r2SCAN run on tetragonal Ba2Ga4AlGe3 [P-4m2] finished: ħω_p = 4.66 eV, Fermi velocity v_F (rms) = 7.58 ×10⁵ m/s, ρλ = 20.0 ×10⁻¹⁶ Ω m², minimum plasma energy ħω_p = 1.39 eV, Drude plasma energy (maximum over directions) = 5.62 eV, ρ × λ (best axis) = 14.2 ×10⁻¹⁶ Ω m²
r2SCAN run on tetragonal Y2Pd9Sb [P4/mmm] finished: Sb 5p PDOS per atom integrated over occupied states = 3.0, band center ε_5p − E_F of occupied Sb states = -4.97 eV
r2SCAN+rVV10 run on triclinic C8H15NO2 [P-1] finished: compression modulus = 17 GPa
r2SCAN run on cubic ScZrMn4 [F-43m] finished: Sc 3d PDOS per atom integrated over occupied states = 1.9, band center ε_3d − E_F of occupied Sc states = -1.58 eV, Zr 4d PDOS per atom integrated over occupied states = 3.3, band center ε_4d − E_F of occupied Zr states = -1.74 eV, Mn 3d PDOS per atom integrated over occupied states = 5.7, band center ε_3d − E_F of occupied Mn states = -2.88 eV
r2SCAN+rVV10 run on tetragonal Ba2SrPd4Sb3 [P-4m2], 121Sb Mössbauer spectroscopy finished: mean isomer shift δ with respect to InSb = 1.33 mm/s
r2SCAN run on PuSbO5 [C2/c] finished: formation energy relative to the convex hull = 0.0 meV per atom, cohesive energy per atom = 5.12 eV atom⁻¹, density ρ = 7.64 g/cm3, spin-orbit-corrected formation energy per atom = -2.298 eV atom⁻¹
r2SCAN run on CrZn4 [I4/m] finished: minimum Zn–Zn interatomic distance = 2.64 angstrom, nearest-neighbour Cr–Zn distance = 2.73 angstrom
r2SCAN run on tetragonal LaAu2Sn2 [I4/mmm] finished: 450 nm reflectance = 56 %, 550 nm reflectance = 56 %, 633 nm reflectance = 57 %, 650 nm reflectance = 58 %
r2SCAN run on BaPd4Bi2 [I4/mcm] finished: absorption cross section per unit volume of a small sphere in water from 400 to 700 nm = 19 μm²/μm³, absorption cross section per unit volume of a small sphere in water from 700 to 1350 nm = 8.8 μm²/μm³
r2SCAN+rVV10 run on CaInBi2 [P4/mmm] finished: density of states at the Fermi energy including spin-orbit interaction = 0.40 per eV per atom
r2SCAN run on monoclinic V3MnGa [C2/m] finished: computed E_gap = 0.00 eV
r2SCAN run on hexagonal NdCuSn [P63mc] (remark: metallic, and in good metals electrons carry most of the heat) finished: B/G ratio = 1.63, longitudinal acoustic velocity = 4.23 km/s, transverse sound velocity = 2.46 km/s, Debye sound velocity v_D = 2.73 km/s, Θ_D = 285 K, κ_min = 0.63 W/(m·K)
r2SCAN+rVV10 run on trigonal RbNaPuBr6 [P-31c] finished: magnetic moment at the Pu site = 4.01 Bohr magnetons, magnetic moment at the Br site = -0.03 Bohr magnetons
r2SCAN run on monoclinic Eu5SiO4Cl6 [C2/c] finished: electron density-of-states effective mass = 0.28 m₀, CB effective density of states at room temperature = 3.7e+18 per cm³, energy separation to the next conduction band of the same spin = 0.19 eV, ΔE from CBM to opposite-spin CBM = 0.49 eV, m_dh* = 22 m₀, effective density of states in the valence band at room temperature = 2.6e+21 per cm³
r2SCAN run on orthorhombic CaYZn10 [Pmmm] finished: imaginary part of the dielectric constant due to interband transitions at 0.5 eV = 85, imaginary part of the dielectric constant due to interband transitions at 0.75 eV = 34, imaginary part of the dielectric constant due to interband transitions at 1 eV = 18, imaginary part of the dielectric constant due to interband transitions at 1.25 eV = 14, imaginary part of the dielectric constant due to interband transitions at 1.5 eV = 17, imaginary part of the dielectric constant due to interband transitions at 2 eV = 25
r2SCAN+rVV10 run on RbCrP2Se6S [C2] finished: largest magnetic moment from the spin density integrated over an atomic sphere = 2.84 Bohr magnetons
r2SCAN+SOC run on calomel (HgCl) finished: band gap E_g including spin-orbit coupling (r2SCAN) = 2.69 eV; vs measured: band gap = 3.5 eV
HSE06 run on trigonal MgHfTeO6 [P-31c] finished: computed E_gap = 4.74 eV
r2SCAN shifted to the HSE06 gap run on monoclinic Rb2EuP2O7 [C2/c] finished: refractive index at 589 nm at 8° to the c axis = 1.60, refractive index at 589 nm for light polarized almost perpendicular to the bc plane = 1.62, index of refraction along b at a wavelength of 589 nm = 1.62
r2SCAN run on tetragonal MgHfIrPt [I-4m2] finished: (ρλ)_max (worst transport axis) = 80.5 ×10⁻¹⁶ Ω m²
r2SCAN+rVV10 run on monoclinic Ba4BiAsI2 [P2/m] finished: absolute value of the nuclear quadrupole coupling constant of arsenic = 22.6 MHz, position of the highest-frequency peak in the arsenic NQR spectrum = 11.7 MHz
r2SCAN run on tetragonal Ca2IrAg [P4/mmm] finished: CIELAB lightness L* = 86, CIELAB a* (+ red, − green) = 2, colour coordinate b* = 9, C* (CIELAB color) = 10
r2SCAN run on cubic AgAuTe [F-43m] finished: Ag 4d PDOS per atom integrated over occupied states = 9.9, band center ε_4d − E_F of occupied Ag states = -4.29 eV, Au 5d PDOS per atom integrated over occupied states = 9.7, band center ε_5d − E_F of occupied Au states = -4.67 eV, Te 5s PDOS per atom integrated over occupied states = 1.9, band center ε_5s − E_F of occupied Te states = -11.92 eV
r2SCAN run on ZrFeP [P4/nmm] finished: magnetization M = 0.00 μ_B/atom